Calculated properties

Compound & Method & Result \\
\hline
P-62m Pd2Si(10-10) on Fm-3m ZrO2(111) & r²SCAN+rVV10 & shortest interatomic distance across the interface 1.76 Å; interface dipole potential 0.95 eV \\
Cr(100)/CaCrO4(101) interface & r²SCAN+rVV10 & shortest interatomic distance across the interface 1.87 Å; interface dipole potential -0.31 eV \\
P6222 NbSi2(10-11) on Pna21 BeSiN2(010) & r²SCAN+rVV10 & shortest interatomic distance across the interface 1.78 Å; interface dipole potential 0.07 eV \\
Zr3Si(100)/BaSrTi2O6(110) [perovskite (100)] interface & r²SCAN+rVV10 & shortest interatomic distance across the interface 2.15 Å; interface dipole potential -0.52 eV \\
Pt(110)/CrSi2(10-10) interface & r²SCAN+rVV10 & shortest interatomic distance across the interface 2.26 Å \\
Pm-3m LuMg(100) on I41/amd In2S3(001) & r²SCAN+rVV10 & shortest interatomic distance across the interface 2.48 Å; interface dipole potential -2.01 eV \\
Ni3Sn4(100)/rhombohedral LaAlO3(01-12) interface & r²SCAN+rVV10 & shortest interatomic distance across the interface 1.84 Å \\
NbO(110)/ZrSiO4(100) interface & r²SCAN+rVV10 & shortest interatomic distance across the interface 2.10 Å; interface dipole potential -1.12 eV \\